According to r2SCAN with semicore states, an O atom (bonded to 3 Ga at 1.85 to 1.94 Å) in amorphous ternary oxide containing indium and gallium in a mole ratio of 1 to 5 (melt-quench model no. 6, without defects) (remark: such values missed their lab check; a learned potential made the glass) has a C_Q (e²qQ/h) of ¹⁷O of 6.46 MHz.
According to DFT (r2SCAN), an O atom (of a hydroxyl; neighbours Ga at 1.89 Å (which has 4 O), Zn at 2.09 Å (4 O), Zn at 2.45 Å (5 O); H at 0.990 Å; 0.99 Å from the defect) at interstitial H (charge -1; as a hydroxyl; nearest metals Ga at 2.2 Å, Ga at 2.2 Å, Zn at 2.4 Å, Ga at 2.9 Å and Ga at 3.1 Å) in amorphous Ga-Zn oxide (Ga:Zn = 2:1) (remark: such values missed their lab check; a learned potential made the glass; metals trap two of the electrons; the sign means little, as η is near 1) has a C_Q (e²qQ/h) of ¹⁷O of 4.09 MHz and an asymmetry ηQ of the quadrupole coupling tensor of 0.96.